Simulation summary

MoZn3 in Pm-3m, neutral C interstitial, 32-atom cell | r²SCAN | D(E) averaged from about 0.4 eV below to about 0.4 eV above E_F: 0.264 states/eV per atom
V5Ga2Si in Fmmm, neutral Si-on-Ga antisite, 32-atom cell | DFT-LDA | D(E) averaged from about 0.4 eV below to about 0.4 eV above E_F: 0.619 states/eV per atom